According to r2SCAN, monoclinic C2NS3Zr6 [C2/m] has a formation energy of -1.6 eV/atom.
At the r2SCAN level, cubic FeGaV2 [F-43m] shows a formation energy of -0.2 eV/atom.
According to r2SCAN, rhombohedral Au2BaSn [R-3m] has a formation energy of -0.6 eV/atom.
At the r2SCAN level, monoclinic F2ILuO3 [C2] shows a formation energy of -2.3 eV/atom.
According to r2SCAN, tetragonal AgLa4Y [P4/mmm] has a formation energy of -0.1 eV/atom.
According to r2SCAN, TaW3Mo4 [Immm] has a formation energy of -0.1 eV/atom.
According to r2SCAN, monoclinic BaIn2Ni2 [C2/m] has a formation energy of -0.3 eV/atom.
At the r2SCAN level, monoclinic HfIn [P2/m] shows a formation energy of -0.2 eV/atom.
According to r2SCAN, cubic Ga12RhSc4 [Im-3m] has a formation energy of -0.6 eV/atom.
At the r2SCAN level, monoclinic Ni5Pt7 [C2] shows a formation energy of -0.1 eV/atom.
At the r2SCAN level, NbIrZn [P-62m] shows a formation energy of -0.5 eV/atom.
At the r2SCAN level, orthorhombic AsCuPd14 [Amm2] shows a formation energy of -0.1 eV/atom.
According to r2SCAN, orthorhombic InNiY [Pnma] has a formation energy of -0.5 eV/atom.
At the r2SCAN level, Ca2LaZn4Si4 [Immm] shows a formation energy of -0.5 eV/atom.
At the r2SCAN level, rhombohedral K3O8PdRh3 [R-3m] shows a formation energy of -1.2 eV/atom.
At the r2SCAN level, monoclinic In3MgPt2Sr2 [Cm] shows a formation energy of -0.8 eV/atom.